First-principles data

Sn3TaS4Se4 (P2/m, no. 10), neutral vacancy on the S sublattice (next to 3 Sn), 24-atom cell, μ_i = μ_i(pure element) by DFT-r2SCAN (remark: doubtful: it includes the strain energy of another functional's geometry) => defect formation energy 1.9 eV
GaIn5P2As4 (P3m1, no. 156) by DFT-HSE06 => calculated widest band gap in the vicinity of the Fermi level 0.456 eV, calculated electronic gap between occupied and empty levels 0.456 eV
ZnPdCoSc (F-43m, no. 216), Au-on-Pd substitution, sublattice concentration 1/8 by DFT-r2SCAN => unit-cell edge length a 6.199 Å, mean dopant–neighbour distance over the 8 closest atoms 2.722 Å, relative variation of the volume per atom 4.049 %
IrCo5Ni (Cm) by SOGGA => net spin moment 1.3 μ_B/atom
Zn2AgMg5 (Fmmm, no. 69), neutral vacancy on the Ag sublattice, 32-atom cell, μ_i = μ_i(pure element) by DFT-r2SCAN => defect formation energy 1.1 eV
Ca3In12Sn (P4/mmm), Tl substituting for In (site 1 of 5), 1 in 24 by DFT-r2SCAN => unit-cell edge length a 4.656 Å, lattice constant c 19.32 Å, mean dopant–neighbour distance over the 12 closest atoms 3.347 Å, relative variation of the volume per atom 0.483 %
Pd2Pt4V(110) (C2/m, no. 12), t_film = 7.0 Å by optPBE-vdW (remark: doubtful: it includes the strain energy of another functional's geometry) => surface energy σ 1.8 J/m²
AlPtLu(010) (Pnma, no. 62), t_film = 8.7 Å by DFT-r2SCAN => WF 4.2 eV
MoNbHf2C4(11-20) (R3m, no. 160), t_film = 6.4 Å by DFT-HSE06 (remark: doubtful: it includes the strain energy of another functional's geometry) => surface energy σ 3.2 J/m²
Pd14CrTe (P4/mmm, no. 123), neutral Te antisite on the Pd site (site 3 of 5), cell size N_atoms = 32 by HISS => largest local spin magnetic moment μ_spin 3.699 μB
Ni2PdPt3Fe6 (P4/mmm, no. 123), Cr-on-Fe substitution (site 1 of 3), x_Cr = 16.7% by DFT-PBEsol => unit-cell edge length a 2.626 Å, lattice constant c 21.79 Å, mean dopant–neighbour distance over the 12 closest atoms 2.578 Å, relative variation of the volume per atom -0.339 %
Pt3ZrSe5Te3 (P3m1, no. 156), Br-on-Se substitution (site 5 of 5), sublattice concentration 1/15 by TM (remark: doubtful: it includes the strain energy of another functional's geometry) => substitutional energy -0.2 eV
PtRhSr4 (C2/c, no. 15) by DFT-r2SCAN => shortest interatomic distance 3.036 Å
GaZn2Ag(110) (P4/mmm, no. 123), t_film = 7.2 Å by DFT-HSE06 => density of states within about 0.2 eV of the Fermi energy 0.258 states/eV per atom
SnPb2S2Te (P-3m1, no. 164), neutral Te antisite on the S site, cell size N_atoms = 24 by DFT-PBEsol (remark: doubtful: the k-points may have missed a band edge, or a crossing of bands) => calculated widest band gap in the vicinity of the Fermi level 0.279 eV
ordered Mg0.5Zn0.5Se(100) (Pmn21, no. 31), t_film = 8.2 Å by r2SCAN+D3(BJ) (remark: doubtful: it includes the strain energy of another functional's geometry) => surface energy σ 0.6 J/m²
Cr2FeSe4(110) (C2/m, no. 12), t_film = 17.0 Å by DFT-HSE06 (remark: doubtful: it includes the strain energy of another functional's geometry) => surface energy σ 0.5 J/m²
Cu2PtC6N8H6 (P-3m1, no. 164), neutral vacancy on the Cu sublattice, 69-atom cell, μ_i = μ_i(pure element) by SevenNet-0 (machine-learned potential) (remark: doubtful: it includes the strain energy of another functional's geometry) => defect formation energy 1.6 eV
Al4Ga3ZnBa2 (P-4m2, no. 115), neutral Al antisite on the Ga site (4-fold site), cell size N_atoms = 30 by DFT-HSE06 => density of states within about 0.4 eV of the Fermi energy 0.241 states/eV per atom
SnCr4S8(110) (F-43m, no. 216), t_film = 10.6 Å by DFT-r2SCAN => density of states within about 0.2 eV of the Fermi energy 0.225 states/eV per atom, spin polarization around the Fermi energy 99.89 %, largest local spin magnetic moment μ_spin 2.900 μB
Fe2NpSi2(100) (I4/mmm, no. 139), t_film = 7.8 Å by DFT-PBEsol (remark: doubtful) => WF 4.3 eV
V2HfP(100) (Cmcm, no. 63), t_film = 6.7 Å by DFT-HSE06 => WF 3.4 eV
RhZn2Ga (P63/mmc), (0001) surface, 4.0 Å film by DFT-r2SCAN => surface energy σ 1.2 J/m²
PdIrLa2(110) (P4/mmm, no. 123), t_film = 10.1 Å by DFT-r2SCAN => mean distance to the closest neighbouring atom 2.885 Å, slab thickness between the outermost nuclei 7.839 Å, shortest interatomic distance 2.844 Å
CdKSbCl6(11-20) (P312, no. 149), t_film = 13.7 Å by N12 => VBM depth below vacuum 6.7 eV
Al2Ga3N2P3 (Cm, no. 8), As-on-N substitution (next to 2 Al and 2 Ga), sublattice concentration 1/6 by DFT-HSE06 => calculated widest band gap in the vicinity of the Fermi level 1.300 eV, calculated electronic gap between occupied and empty levels 1.300 eV
PtY2(001) (Pnma, no. 62), t_film = 13.1 Å by r2SCAN+D3(BJ)-ATM (remark: doubtful: it includes the strain energy of another functional's geometry) => surface energy σ 1.2 J/m²
Ru2MnAs(110) (Fm-3m, no. 225), t_film = 6.3 Å by DFT-r2SCAN => net spin moment 0.9 μ_B/atom
Hg2Cd4S3Te3 (P1, no. 1), neutral Te antisite on the Cd site (site 2 of 4), 24-atom cell, μ_i = μ_i(pure element) by TPSS (remark: doubtful: it includes the strain energy of another functional's geometry) => defect formation energy 2.4 eV
GaFe6Mn (P-6m2, no. 187), neutral vacancy on the Fe sublattice (site 1 of 2), 24-atom cell, μ_i = μ_i(pure element) by DFT-r2SCAN (remark: doubtful: it includes the strain energy of another functional's geometry) => defect formation energy 0.6 eV
Ti2ZrN3 (P-3m1, no. 164) by mBEEF => density of states within about 0.4 eV of the Fermi energy 0.385 states/eV per atom
PtRu6(100) (C2/m, no. 12), t_film = 13.3 Å by DFT-HSE06 => WF 4.6 eV